DFT results

At the PBEsol level, Fe$_3$Se$_4$ (space group C2/m) shows an average distance from the Fe site to its first coordination shell of 2.472 Å.